DFT (r2SCAN) run on PrNi2Pd2Al in Cmmm, orthorhombic finished: bulk resistivity at room temperature = 13.8 μΩ-cm
DFT (r2SCAN) run on Hf4InSnC2 in P-6m2, hexagonal finished: bulk resistivity at room temperature = 18.9 μΩ-cm
DFT (r2SCAN) run on Pt3Ga2 in R-3 finished: bulk resistivity at room temperature = 22.2 μΩ-cm
DFT-PBEsol run on ordered ZrAs0.5P0.5 in P63/mmc, hexagonal finished: bulk resistivity at room temperature = 22.7 μΩ-cm
DFT (r2SCAN) run on Hf3Be4C5 in R-3m, rhombohedral finished: bulk resistivity at room temperature = 55.7 μΩ-cm
DFT (r2SCAN) run on Ti5ReOs4 in R-3m, rhombohedral finished: bulk resistivity at room temperature = 5.1 μΩ-cm
DFT (r2SCAN) run on Tb2Ir2Ge in C2/c, monoclinic finished: bulk resistivity at room temperature = 111.0 μΩ-cm
DFT-PBEsol run on Y3C12Se2 in P-3m1 finished: bulk resistivity at room temperature = 43.6 μΩ-cm
DFT (r2SCAN) run on TaNb5Sn2 in P-4m2 finished: bulk resistivity at room temperature = 149.3 μΩ-cm
DFT (r2SCAN) run on TiV4Al2C3 in R-3m finished: bulk resistivity at room temperature = 19.3 μΩ-cm
DFT (r2SCAN) run on La2Ni2Te in R-3m, rhombohedral finished: bulk resistivity at room temperature = 82.5 μΩ-cm
DFT (r2SCAN) run on Hf2TlC in R-3m, rhombohedral finished: bulk resistivity at room temperature = 11.8 μΩ-cm